| formula | case | method | remark | nuclear quadrupole coupling constant C_Q of ¹⁷O [MHz] |
|---|---|---|---|---|
| a-InGaZnO4 cooled at a rate of 3 × 10¹² K/s | O atom (bonded to 1 In, 1 Ga and 1 Zn; 3.84 Å from the defect) at an O vacancy holding two H (charge +2; as one H on metal and a hydroxyl; the missing O was bonded to 1 In, 1 Ga and 1 Zn; nearest metals In at 2.0 Å, Ga at 2.0 Å, Zn at 2.5 Å, Zn at 2.9 Å and Ga at 2.9 Å) | LAK on r²SCAN geometries | such values missed their lab check; a learned potential made the glass | 3.67 |